DFT results

According to MS-B86bl, chlorine substituting for carbon in Ta$_{2}$GaC MAX phase (1 in 8) (remark: doubtful: it includes the strain energy of another functional's geometry) has a substitution energy of 5.6 eV.